formula; space group; case; functional; result
GaInCuLiO4; P3m1; -; MACE-MPA-0 (machine-learned potential); volume per atom 12.8 A^3/atom
tetragonal zirconia; -; yttrium substitutional on zirconium, 1 out of 8; r²SCAN+rVV10; "net magnetic moment of the simulation cell (spin only) 0.994 Bohr magnetons; maximum local spin moment 0.071 Bohr magnetons"
Bi2Mg2Ca; P-3m1; (0001)-oriented surface, 15.2 Å thick; GGA-PBE; ionization potential (IP) 3.80 eV
NbSb2; C2/m; (110) surface, 10.0 Å film; GGA-PBEsol; average DOS within approximately ±0.2 eV of the Fermi level 0.479 states/eV per atom